Within r²SCAN, an O atom (bonded to 2 In and 2 Zn; 3.46 Å from the defect) at interstitial H (charge +1; as a hydroxyl; nearest metals Zn at 2.4 Å, Ga at 2.5 Å, Ga at 2.6 Å, In at 2.8 Å and In at 3.0 Å) in low-density non-crystalline InGaZnO$_{4}$ (mass density 4.75 g/cm³) (remark: not checked against measurements; a learned potential made the glass; includes a lasting rearrangement of the glass; without the cell's charged background, about 0.2 eV higher per unit of positive charge; with the core hole its sign may differ) is found to have an initial-state O 1s core-level shift (CLS) from the mean O binding energy in the defect-free film of 0.05 eV and an initial-state O 1s core-level binding energy shift relative to the same atom in the defect-free structure of 0.49 eV.